HSE06 on r2SCAN geometries predicts that an O atom (bonded to 1 In and 2 Zn at 1.92 to 2.05 Å) in InGaZnO4 in a low-density amorphous state at 4.75 g/cm³ (no defects, quench #6) (remark: such values missed their lab check; a learned potential made the glass) has a C_Q(¹⁷O) of 5.66 MHz. r2SCAN meta-GGA predicts that a S dopant on an O site in α-quartz SiO2 [P3221, trigonal] has a r_min(S–Si), charge state q = +1 of 2.17 Å, an off-centre displacement of the S atom at charge +1 of 0.65 Å, a r_min(S–Si), charge state q = 0 of 2.06 Å, an off-centre displacement of the S atom at charge 0 of 0.62 Å, a r_min(S–Si), charge state q = -2 of 2.05 Å and an off-centre displacement of the S atom at charge -2 of 0.65 Å.